DFT results

[DFT (r2SCAN)] C40 vanadium disilicide (P6_422, #181), (0001)-oriented surface, 6.4 Å thick film: work function φ = 4.08 eV; vs lab value: VSi2 (P6222): work function = 3.2 eV (298 K)
[DFT (r2SCAN)] SnZrSe4 (P2/m, #10), 2D sheet, thickness of 2 layers: work function φ = 6.09 eV
[r2SCAN+rVV10] indium(II) telluride, neutral In vacancy defect (Vac_In) in a sheet, 36-atom host supercell: work function φ = 5.50 eV
[DFT (LDA)] NiCoBaAs2 (I-4m2, #119), (100)-oriented surface, 5.9 Å thick film: work function φ = 3.05 eV
[DFT-PBEsol] tungsten diphosphide (Cmc2_1, #36), (010)-oriented surface, 16.7 Å thick film: work function φ = 4.97 eV
[DFT (r2SCAN)] AlMoB MAB phase (Cmcm, #63), (001)-oriented surface, 4.6 Å thick film (remark: doubtful: the k-mesh, or the interpolation on it, may be too coarse): work function φ = 4.31 eV
[DFT-PBEsol] TaWMoP3 (P3m1), (11-20) surface, 4.8 Å film: work function φ = 4.60 eV
[DFT-PBEsol] Al4P2AsSb (R3m), (11-20) surface, 6.0 Å film: work function φ = 5.15 eV
[DFT (r2SCAN)] WNbS2Se2 (Cm, #8), 2D sheet, 1 layer thick (remark: doubtful): work function φ = 5.91 eV
[DFT-PBEsol] MoNaO2 (R-3m, #166), (11-20)-oriented surface, 8.5 Å thick film: work function φ = 2.44 eV
[AM05] CoMo (P4/mmm, #123), (101)-oriented surface, 17.0 Å thick film: work function φ = 4.72 eV
[DFT (r2SCAN)] dibismuth tritelluride, Zn-on-Bi substitution (Zn_Bi) in a sheet, 25% Zn doping (remark: doubtful): work function φ = 5.70 eV
[DFT-PBEsol] ZrSiC2 (R3m, #160), (11-20)-oriented surface, 4.9 Å thick film: work function φ = 3.63 eV
[DFT (LDA)] PbAu2Na2Ge (Cm, #8), (010)-oriented surface, 9.3 Å thick film: work function φ = 3.71 eV
[DFT-PBE] β-cobalt monoaluminide, (110)-oriented surface, 6.0 Å thick film: work function φ = 4.97 eV
[DFT (LDA)] Li3Ga2 (R-3m), (0001) surface, 13.8 Å film: work function φ = 4.31 eV
[DFT-PBEsol] Au3Pd (I4/mmm, #139), (100)-oriented surface, 4.1 Å thick film: work function φ = 5.51 eV
[BLYP] NbHfO4 (P2_1/c, #14), (001)-oriented surface, 5.3 Å thick film: work function φ = 4.06 eV
[DFT-PBE] hcp elemental ruthenium (P6_3/mmc, #194), (10-10)-oriented surface, 7.0 Å thick film: work function φ = 4.80 eV; vs lab value: work function = 4.6 eV (single crystal, (10-10) face, recommended from several methods)
[revPBE] W2RuZr3Si3, film, in (010) orientation,, approximately 12 Å in thickness, {10-10}-oriented in the parent hexagonal frame, carbon in place of the outermost silicon: work function φ = 2.66 eV
[DFT (r2SCAN)] Ge6SiC (P3m1, #156), (11-20)-oriented surface, 5.7 Å thick film: work function φ = 4.87 eV
[DFT (LDA)] wolframite nickel tungsten oxide, (001)-oriented surface, 4.9 Å thick film (remark: doubtful): work function φ = 6.01 eV
[r2SCAN+SOC] barium monosilicide (Cmcm, #63), (100)-oriented surface, 4.9 Å thick film: work function φ = 2.35 eV
[DFT-PBEsol] CrMnTe2 (P-3m1), (11-20) surface, 4.1 Å film: work function φ = 4.36 eV
[DFT (LDA)] PtHfSi2 (Pmc2_1, #26), (010)-oriented surface, 13.6 Å thick film: work function φ = 3.67 eV
[DFT-PBEsol] Ti3SnSe8, sheet (remark: doubtful): work function φ = 5.38 eV
[DFT-PBE] LiInO (P4/mmm, #123), (110)-oriented surface, 4.1 Å thick film: work function φ = 3.74 eV
[DFT-PBE] VW2Si6 (C2/m), (010) surface, 4.5 Å film: work function φ = 4.48 eV
[DFT (r2SCAN)] B20 NiSi (P213), (001) surface, 6.7 Å film: work function φ = 4.66 eV; vs lab value: NiSi (Pnma): work function = 4.82 eV
[DFT-PBE] Cr2TiSi6 (C222, #21), (001)-oriented surface, 6.3 Å thick film (remark: doubtful): work function φ = 4.36 eV
[DFT-PBEsol] FeB-type TiSi (Pnma), (100) surface, 9.7 Å film: work function φ = 3.02 eV
[DFT (LDA)] Mo2NbTi (Imm2, #44), (010)-oriented surface, 8.8 Å thick film: work function φ = 4.27 eV